Calculated properties

## amorphous In-Ga-Zn oxide (In:Ga:Zn = 2:1:2), Zn atom (with a share of the trapped electrons; neighbours O at 1.92, 1.98 and 2.07 Å; nearest metal In at 2.62 Å; 4.04 Å from the defect) at interstitial H (charge -1; as a hydroxyl; nearest metals Zn at 2.4 Å, Zn at 2.4 Å, Zn at 2.6 Å, In at 2.9 Å and In at 3.0 Å)
DFT (r2SCAN) results
remark: such values missed their lab check; a learned potential made the glass; it may ionize in a larger cell; metals trap two of the electrons, and in HSE06 such forms are almost never as stable as charge +1; includes a lasting rearrangement of the glass
⁶⁷Zn quadrupolar coupling constant C_Q: 15.3 MHz
EFG tensor asymmetry: 0.60